* MoPt2-type Ni2V, uniaxial strain ∥ [100]: +3%: DFT-PBEsol D(E) averaged from about 0.2 eV below to about 0.2 eV above EF 0.888 states/eV per atom, average electron speed at the Fermi level 3.201 10⁵ m/s, E(ε) − E(0) 4.924 meV per atom, σ (uniaxial, tension positive) 4.146 GPa
* hexagonal NbN in P63mc, #186: DFT-PBE D(E) averaged from about 0.2 eV below to about 0.2 eV above EF 0.295 states/eV per atom, average electron speed at the Fermi level 3.216 10⁵ m/s, total energy with respect to the P63/mmc structure (form 1) 197.4 meV per atom
* hcp Cd in P63/mmc, -2% biaxial strain in the (0001) plane: AM05 D(E) averaged from about 0.2 eV below to about 0.2 eV above EF 0.199 states/eV per atom, average electron speed at the Fermi level 14.58 10⁵ m/s
* hexagonal Fe3Mn in P-6m2, #187: DFT (r2SCAN) D(E) averaged from about 0.2 eV below to about 0.2 eV above EF 1.151 states/eV per atom, average electron speed at the Fermi level 3.266 10⁵ m/s
* tetragonal Co6TiMgC2 in P4/mmm, #123, uniaxial strain ∥ [100]: +2%: DFT (r2SCAN) (remark: doubtful: the average over energy may be far from the value at the Fermi level itself, and can even change the other way) D(E) averaged from about 0.2 eV below to about 0.2 eV above EF 0.436 states/eV per atom
* InTe in Fm-3m, +1% biaxial strain in the (001) plane: revPBE D(E) averaged from about 0.2 eV below to about 0.2 eV above EF 0.443 states/eV per atom
* A15 GaNb3: LDA (VWN) D(E) averaged from about 0.2 eV below to about 0.2 eV above EF 1.496 states/eV per atom
* Pt3NiSi4 in R3: DFT-PBEsol D(E) averaged from about 0.2 eV below to about 0.2 eV above EF 0.336 states/eV per atom
* monoclinic Ni2PtCo in C2/m, #12: DFT (r2SCAN) D(E) averaged from about 0.2 eV below to about 0.2 eV above EF 1.011 states/eV per atom, average electron speed at the Fermi level 3.071 10⁵ m/s, spin polarisation in the vicinity of the Fermi level -70.33 %, highest spin magnetic moment among all atomic sites 2.045 Bohr magnetons
* tetragonal TlInSe2 in I4/mcm, #140, +0.75% isotropic strain within the (001) plane: revPBE+D3(BJ) D(E) averaged from about 0.2 eV below to about 0.2 eV above EF 0.273 states/eV per atom
* orthorhombic ordered NbAs0.5P0.5 in Imm2, #44, uniaxial strain ∥ [010]: +3%: DFT-PBEsol D(E) averaged from about 0.2 eV below to about 0.2 eV above EF 0.172 states/eV per atom, E(ε) − E(0) 9.258 meV per atom, σ (uniaxial, tension positive) 6.220 GPa
* monoclinic ordered TiSi0.75Ge0.25 in P2/m, #10: SCAN D(E) averaged from about 0.2 eV below to about 0.2 eV above EF 0.490 states/eV per atom
* beta-Pt2Si, uniaxial strain ∥ [1-100]: -1.5%: DFT-PBE D(E) averaged from about 0.2 eV below to about 0.2 eV above EF 0.199 states/eV per atom
* cubic ordered Ta0.25Nb0.75 in Pm-3n, #223: TPSS (remark: doubtful) D(E) averaged from about 0.2 eV below to about 0.2 eV above EF 1.264 states/eV per atom
* Hf3NiSi4 in Pm: PW91+SOC D(E) averaged from about 0.2 eV below to about 0.2 eV above EF 0.463 states/eV per atom
* cubic BiFePb2O6 in Fm-3m, #225: LDA+U (remark: not the ground state; doubtful) D(E) averaged from about 0.2 eV below to about 0.2 eV above EF 0.193 states/eV per atom, spin polarisation in the vicinity of the Fermi level 25.57 %
* tetragonal Cu3IrNb4 in P4/mmm, #123: revPBE D(E) averaged from about 0.2 eV below to about 0.2 eV above EF 0.784 states/eV per atom
* tetragonal ordered Ta0.5Nb0.5C in P4/mmm, #123, at the lattice parameters of TaNbN2: DFT (LDA) D(E) averaged from about 0.2 eV below to about 0.2 eV above EF 0.327 states/eV per atom
* orthorhombic Al2Ba3Si2 in Immm, #71: DFT (LDA) D(E) averaged from about 0.2 eV below to about 0.2 eV above EF 0.562 states/eV per atom
* orthorhombic AlIn2AsSb2 in F222, #22, +1.5% isotropic strain within the (001) plane: TPSS D(E) averaged from about 0.2 eV below to about 0.2 eV above EF 0.420 states/eV per atom, E(ε) − E(0) 3.124 meV per atom, avg. in-plane stress (+ = tension) 1.514 GPa
* tetragonal InCr2 in I4/mmm, #139, applied [100]–[001] shear of +3.6%: SCAN D(E) averaged from about 0.2 eV below to about 0.2 eV above EF 0.739 states/eV per atom, average electron speed at the Fermi level 3.517 10⁵ m/s
* corundum V2O3: DFT (r2SCAN) (remark: doubtful) D(E) averaged from about 0.2 eV below to about 0.2 eV above EF 0.513 states/eV per atom, spin polarisation in the vicinity of the Fermi level 36.38 %
* In2NP in P-3m1: r²SCAN+rVV10 D(E) averaged from about 0.2 eV below to about 0.2 eV above EF 0.337 states/eV per atom, average electron speed at the Fermi level 7.442 10⁵ m/s
* orthorhombic PdCo2 in Immm, #71, +3% isotropic strain within the (001) plane: PW91 D(E) averaged from about 0.2 eV below to about 0.2 eV above EF 1.171 states/eV per atom, average electron speed at the Fermi level 2.819 10⁵ m/s, spin polarisation in the vicinity of the Fermi level -76.60 %, highest spin magnetic moment among all atomic sites 1.831 Bohr magnetons
* Zr2SiGe in Pmn21, -3% biaxial strain in the (001) plane: DFT (r2SCAN) D(E) averaged from about 0.2 eV below to about 0.2 eV above EF 0.244 states/eV per atom
* orthorhombic Bi2Ag2Au in Cmce, #64, +2.4% isotropic strain within the (100) plane: DFT-PBEsol (remark: doubtful) D(E) averaged from about 0.2 eV below to about 0.2 eV above EF 0.404 states/eV per atom
* orthorhombic GeNb3C3Sn in Pmm2, #25: DFT (r2SCAN) D(E) averaged from about 0.2 eV below to about 0.2 eV above EF 0.371 states/eV per atom
* cubic perovskite MoSrO3: DFT-PBE D(E) averaged from about 0.2 eV below to about 0.2 eV above EF 0.374 states/eV per atom
* monoclinic CuNi2Co in P2/m, #10: DFT-PBE D(E) averaged from about 0.2 eV below to about 0.2 eV above EF 1.287 states/eV per atom, average electron speed at the Fermi level 2.408 10⁵ m/s, spin polarisation in the vicinity of the Fermi level -72.26 %, highest spin magnetic moment among all atomic sites 1.639 Bohr magnetons
* hexagonal AlCdZr4C2 in P-6m2, #187, -1.5% isotropic strain within the (0001) plane: DFT-PBEsol D(E) averaged from about 0.2 eV below to about 0.2 eV above EF 0.592 states/eV per atom
* AgCuSn2 in P4mm: rev-vdW-DF2 D(E) averaged from about 0.2 eV below to about 0.2 eV above EF 0.444 states/eV per atom, average electron speed at the Fermi level 8.761 10⁵ m/s
* rock salt HfN in Fm-3m, #225: revPBE D(E) averaged from about 0.2 eV below to about 0.2 eV above EF 0.316 states/eV per atom